Simulation summary

At the PET-MAD-S 1.6 (machine-learned potential) level, Mo substituting for Ta in Au3TaS2Te2 (Cmm2) (under -0.8% of biaxial strain in the (010) plane (on the ordered crystal's own axes), 1 in 4) shows a substitutional energy of 1.97 eV.
According to DFT (PBEsol), P substituting for S (site 3 of 5) in CdHg5S5Se (P3m1) (1 in 15) has a substitutional energy of 1.27 eV.